Simulation summary

wurtzite ZnO (P63mc), Na on Zn's site next to Na on Zn's site, charge -1, spin 1/2, about Cs symmetry, nucleus: Zn with 4 O at 1.96 to 1.98 Å, 4.81 Å from the atom with the most spin, mean of 2 alike / HSE06 / ⁶⁷Zn electric quadrupole coupling e²qQ/h -3.49 MHz / electric field gradient asymmetry parameter 0.81 / integrated spin magnetization in the atom's Voronoi volume 0.000 electrons